DFT results

Q: What does LAK give for WTiO4 (Cmmm) (remark: doubtful: it includes the strain energy of another functional's geometry)?
A: The ΔHf is -2.67 eV/atom.

Task: estimate the SevenNet-0 (machine-learned potential) result for ZrRu2SrO6 (Fm-3m, no. 225).
Answer: ΔHf -1.44 eV/atom

Task: estimate the DFT-r2SCAN result for Si7C9 (Pmm2) (at 1.5 GPa).
Answer: calculated band gap 0.00 eV

Q: What does DFT-PBE give for a sheet of NiIBr (+4% biaxial strain in its plane)?
A: The maximum local spin moment is 1.350 μ_B, the strain energy per atom is 22.13 meV atom⁻¹ and the mean in-plane stress (σxx + σyy)/2 (negative in compression) is 1.893 N/m.

Q: What does MACE-MPA-0 (machine-learned potential) give for ZrRuN2 (P4/mmm) (on the lattice of ZrCrN2)?
A: The bulk modulus K is 355 GPa.

Q: What does DFT (LDA) give for HfWO4 (P21/c)?
A: The volume is 11.6 A^3/atom.

Task: estimate the DFT-r2SCAN result for AlGa2InSb4 (R3m, no. 160) (uniaxial [0001] strain of +3%).
Answer: average Poisson strain -0.556 %

Task: estimate the DFT-PBE result for Ca4RbAsO3 (P-6m2, no. 187) (uniaxial [0001] strain of -1.6%).
Answer: average Poisson strain 0.163 %

Task: estimate the DFT-PBE result for delafossite PdCoO2 (R-3m) (at 3 GPa).
Answer: volume 10.4 A^3/atom

Q: What does TPSS give for Sn2LaKO6 (P4/mmm, no. 123)?
A: The calculated direct band gap is 1.887 eV.

Task: estimate the PET-OMat-S (machine-learned potential) result for W2TiCN2 (Amm2, no. 38).
Answer: bulk modulus K 319 GPa

Task: estimate the DFT-PBEsol result for PdNiGeSi (Pmn21) (+1.6% biaxial strain in the (001) plane).
Answer: distance from Ge to its farthest first-shell neighbor 2.842 Å and perpendicular strain ε⊥ along the (001) normal -1.642 %